DFT results

With r2SCAN, we obtain for an H atom (neighbours In at 1.86 Å (which has 4 O), In at 2.34 Å (5 O); nearest O at 2.83 and 2.90 Å) at interstitial H (charge -1; as H on metal; nearest metals In at 1.9 Å, In at 2.3 Å, Ga at 3.2 Å, In at 3.2 Å and In at 3.3 Å) in low-density amorphous InGaZnO₄ (5.53 g/cm³) (remark: such values missed their lab check, which had only other elements; a learned potential made the glass; usually not the lowest form at this charge) a ²H quadrupole coupling C_Q (eQV_zz/h) of 0.047 MHz and a η (EFG) of 0.13.